DFT results

Q: What does RPBE give for a Br<sub>i</sub><sup>0</sup> center in trigonal KInBr<sub>2</sub> (potassium indium bromide) (P-3m1, #164) (36-atom cell)?
A: The computed widest gap in the density of states around E<sub>F</sub> is 2.483 eV and the computed highest occupied to lowest unoccupied eigenvalue gap is 0.000 eV.

Task: estimate the r²SCAN result for trigonal InGa<sub>3</sub>As<sub>4</sub> (indium gallium arsenide) (P3m1, #156) (remark: doubtful: the cell and its end members may not have kept one structure).
Answer: InAs–GaAs mixing energy (P63mc endmembers as reference) 26.21 meV atom⁻¹

Q: What does SCAN give for Bi substituting for Sn (site 1 of 3) in Sn3GeO8 (Pmmm) (1 in 6) (remark: doubtful: it includes the strain energy of another functional's geometry)?
A: The energy of substitution is 3.70 eV.

Q: What does PET-OMat-S (machine-learned potential) give for a V<sub>Ge</sub><sup>0</sup> center (site 1 of 2) in 4H-germanium (P6<sub>3</sub>/mmc, #194) (32-atom cell, from the pure elements)?
A: The defect formation enthalpy ΔH<sub>f</sub> is 2.36 eV.